Computed values

At the GGA-PBE level, the (010) surface of orthorhombic BaI2 in Pnma (8.2 Å film) shows a mean distance to the nearest neighbour of 3.438 Å, a distance between the film's outermost nuclei of 8.205 Å and a shortest distance between two atoms of 3.335 Å. In experiments on Al (Fm-3m), the band gap is 0 eV (a metal, no gap). According to RPBE, Al in Fm-3m has a calculated band gap of 0.00 eV. At the r²SCAN level, a tetragonal CuBiOTe(100) slab in P4/nmm (6.1 Å slab) (remark: doubtful) shows a work function of 3.72 eV. According to PET-OMAD-S (machine-learned potential), an antifluorite Na₂Se(110) slab in Fm3̄m (9.7 Å slab) has a surface energy of 0.37 J/m². At the CHGNet 0.3.0 (machine-learned potential) level, an orthorhombic Sc₃CoC₄(100) slab in Immm (3.4 Å slab) shows a surface energy of 1.32 J/m². At the r²SCAN level, Cl substituting for Se in monoclinic SnSiS₂Se₂ in C2 (dopant: Cl, 25%) shows a net spin moment of the cell of 1 μB and a largest spin moment on one atom of 0.320 μB. At the optB86b-vdW level, orthorhombic ThReB₄ in Cmmm shows a density of states within about 0.4 eV of the Fermi level of 0.270 states/eV per atom. At the LDA level, the (110) surface of PtNi3Al4 in P4/mmm (4.1 Å film) (remark: doubtful: it includes the strain energy of another functional's geometry) shows a surface energy of 2.03 J/m². According to GGA-PBEsol, rhombohedral MgZnTe₂ in R3m has a volume of 30.5 Å³ per atom. At the GGA-PBE level, a neutral vacancy on the Mo sublattice (site 2 of 2) in trigonal WMoN₂ in P3m1 (calculated in a cell of 32 atoms) shows a mean outward shift of the defect site's first shell of neighbours of -0.024 Å and a largest shift of a host atom of 0.147 Å. At the r²SCAN level, a neutral vacancy on the In sublattice in rhombohedral InGa₂AlO₆ in R3 (40-atom supercell, referenced to the pure elements) shows a formation energy of 8.41 eV. At the BLYP level, a rhombohedral AlGaMgO₄(112̄0) slab in R3m (4.8 Å slab) shows an electron affinity of 3.44 eV. At the LDA level, a sheet of CdCoBr4 shows a net magnetic moment of 0.50 μB per atom. Experiment gives TiO2 (rutile, P42/mnm) an electron affinity of 4 eV (single crystal, vacuum-reduced n-type, derived using Au work function 4.9 eV, Au Schottky barrier height). At the GGA-PBE level, a rutile TiO₂(001) slab (5.9 Å slab) shows an electron affinity of 4.20 eV. At the GGA-PBEsol level, In2PAs in P3m1 (remark: doubtful: the gap is so narrow that the bands may be crossed or inverted) shows a calculated band gap of 0.06 eV. At the SCAN level, a neutral vacancy on the Mn sublattice in MnAl₂O₄ spinel (28-atom supercell, referenced to the pure elements) (remark: doubtful: it includes the strain energy of another functional's geometry) shows a formation energy of 5.43 eV. According to GGA-PBE, trigonal In₂GaPAs₂ in P3m1 has a lowest optical phonon at the zone centre (negative if imaginary) of 42.78 cm⁻¹. According to GGA-PBEsol, EuLuV2Se8 in I-4m2 (remark: doubtful) has a density of states within about 0.4 eV of the Fermi level of 0.476 states/eV per atom and a spin polarisation near the Fermi level of 74.06 %. According to LDA, Ge substituting for Al in wurtzite AlAs in P63mc (1 in 18) (remark: doubtful: it includes the strain energy of another functional's geometry) has a substitution energy of 1.64 eV. At the PET-OMat-S (machine-learned potential) level, P substituting for Si (site 2 of 4) in trigonal SnGeSi in P3m1 (sublattice concentration 1/12) shows a substitution energy of 0.22 eV. At the LDA level, an orthorhombic AlNbO₄(010) slab in Cmmm (9.7 Å slab) shows an electron affinity of 5.93 eV. According to GGA-PBE, a tetragonal Ti₃Pt₂NiGe₃(100) slab in I4̄m2 (4.1 Å slab) has a surface energy of 1.64 J/m². At the GGA-PBEsol level, the (11-20) surface of AlBNP in P3m1 (11.1 Å film) shows an ionization potential of 5.00 eV. According to r²SCAN, hexagonal NbSnS₂ in P6₃/mmc has a density of states within about 0.4 eV of the Fermi level of 0.319 states/eV per atom.